Simulation summary

DFT-r2SCAN predicts that PtCoGe (P3m1) (remark: doubtful: it relaxed to a cell whose proportions differ from the given one's by over 8%) has a ΔHf of -0.13 eV atom⁻¹.
HSE06+D3(BJ) gives an isolated sheet of ZrNiBi (Cmcm) (1 layer thick) (remark: doubtful: it includes the strain energy of another functional's geometry) a ΔHf of -0.28 eV atom⁻¹.
optB86b-vdW predicts that MnNi₃Te₄ (P-43m) (remark: not the ground state; doubtful: it includes the strain energy of another functional's geometry) has a ΔHf of -0.11 eV atom⁻¹.
r2SCAN-L predicts that SrPdAgAs₂ (P4/nmm) (remark: doubtful: it includes the strain energy of another functional's geometry) has a ΔHf of -0.65 eV atom⁻¹.
PET-OMAD-S (machine-learned potential) gives PbSn₃TeSe₃ (Amm2) a ΔHf of -0.41 eV atom⁻¹.
DFT-PBEsol predicts that Cd5OS4 (I-4m2) has a ΔHf of -0.69 eV atom⁻¹.
r2SCAN+rVV10 gives Sc₃Zr (Pmmn) (remark: doubtful: it includes the strain energy of another functional's geometry) a ΔHf of 0.00 eV atom⁻¹.
r2SCAN+D3(BJ) predicts that CsRbHgTe (P4₂22) (remark: doubtful: it includes the strain energy of another functional's geometry) has a ΔHf of -0.92 eV atom⁻¹.